| Crystal | Symmetry | Theory | σ_abs/V for a small spherical nanoparticle in water at λ = 400–700 nm [μm²/μm³] | σ_abs/V for a small spherical nanoparticle in water at λ = 700–1350 nm [μm²/μm³] |
|---|---|---|---|---|
| BaPd₂Zn₉ | No. 141 | r²SCAN | 18 | 3.7 |
| Ir₂Zn₂B | No. 63 | r²SCAN | 13 | 6.8 |
| YHfCu₆ | No. 25 | r²SCAN | 21 | 5.7 |
| Y2Ir2Si2C | C2/m | r²SCAN | 13 | 6.4 |
| TiTaMn₄ | No. 216 | r²SCAN | 10 | 3.6 |
| Rh₃Au₂Bi₈ | No. 65 | r2SCAN+rVV10 | 13 | 4.6 |
| Mn₂RhCu | No. 25 | r²SCAN | 11 | 3.6 |
| Hf6IrIn2 | P-62m | r²SCAN | 15 | 5.9 |